First-principles data

DFT (r2SCAN) gives LaIrIn in P-62m a λ_dip (reflectance) of 630 nm and a reflectance R(λ_dip) of 44 %. DFT (r2SCAN) predicts that Ag1 Dy1 Ge1 in P-62m, #189 has a λ_dip (reflectance) of 570 nm and a reflectance R(λ_dip) of 46 %. DFT (r2SCAN) predicts that B2 La1 Pt8 Sr1 in P6/mmm, #191 has a λ_dip (reflectance) of 480 nm and a reflectance R(λ_dip) of 48 %. DFT (r2SCAN) predicts that Cr1 Pd1 V2 in P4/mmm, #123 has a λ_dip (reflectance) of 610 nm and a reflectance R(λ_dip) of 53 %. DFT (r2SCAN) predicts that Cu1 La1 Mg1 Pd1 in R3m, #160 has a λ_dip (reflectance) of 460 nm and a reflectance R(λ_dip) of 42 %. DFT (r2SCAN) predicts that LaAgZnAl2 in I-4m2 has a λ_dip (reflectance) of 660 nm and a reflectance R(λ_dip) of 48 %. DFT (r2SCAN) predicts that rhombohedral Pr2Fe17 has a λ_dip (reflectance) of 460 nm and a reflectance R(λ_dip) of 52 %. DFT (r2SCAN) predicts that Sc4Cu3Au in Pmmm has a λ_dip (reflectance) of 480 nm and a reflectance R(λ_dip) of 27 %. DFT (r2SCAN) predicts that Mn1 Rh2 Zn1 in Fm-3m, #225 has a λ_dip (reflectance) of 400 nm and a reflectance R(λ_dip) of 50 %. DFT (r2SCAN) gives Hf1 Ir6 Y5 in Cmmm, #65 a λ_dip (reflectance) of 470 nm and a reflectance R(λ_dip) of 33 %. DFT (r2SCAN) gives La2CoGaSn in P4/mmm a λ_dip (reflectance) of 610 nm and a reflectance R(λ_dip) of 49 %. DFT (r2SCAN) gives Mg2Cu3P in P63/mmc a λ_dip (reflectance) of 630 nm and a reflectance R(λ_dip) of 50 %. DFT (r2SCAN) gives Au2 Hf1 Pd3 in Cmmm, #65 a λ_dip (reflectance) of 400 nm and a reflectance R(λ_dip) of 50 %. r2SCAN+rVV10 gives S1 Se1 Ti1 in P2_1/m, #11 a λ_dip (reflectance) of 470 nm and a reflectance R(λ_dip) of 25 %. DFT (r2SCAN) gives Ag1 Al3 Ta2 in P6_3/mmc, #194 a λ_dip (reflectance) of 670 nm and a reflectance R(λ_dip) of 51 %. DFT (r2SCAN) gives Co1 Hf2 in Pnma, #62 a λ_dip (reflectance) of 560 nm and a reflectance R(λ_dip) of 49 %. r2SCAN+rVV10 predicts that Ag1 I3 Tl1 in P2_1/m, #11 has a λ_dip (reflectance) of 540 nm and a reflectance R(λ_dip) of 9 %. DFT (r2SCAN) predicts that In1 Ni1 Sc2 in P4/mmm, #123 has a λ_dip (reflectance) of 660 nm and a reflectance R(λ_dip) of 40 %. DFT (r2SCAN) predicts that Sr2Pd3P3 in Immm has a λ_dip (reflectance) of 540 nm and a reflectance R(λ_dip) of 35 %. DFT (r2SCAN) gives La3 Pt8 Sn1 in R3m, #160 a λ_dip (reflectance) of 740 nm and a reflectance R(λ_dip) of 50 %. DFT (r2SCAN) predicts that CaThB8 in Cmmm has a λ_dip (reflectance) of 440 nm and a reflectance R(λ_dip) of 28 %. DFT (r2SCAN) predicts that Au3 Cu1 Zn2 in Cmmm, #65 has a λ_dip (reflectance) of 460 nm and a reflectance R(λ_dip) of 50 %. DFT (r2SCAN) predicts that Ag3 Ni2 O4 in P6_3/mmc, #194 has a λ_dip (reflectance) of 520 nm and a reflectance R(λ_dip) of 30 %. r2SCAN+rVV10 gives K1 La1 Li1 Te4 in P4/nmm, #129 a λ_dip (reflectance) of 540 nm and a reflectance R(λ_dip) of 17 %.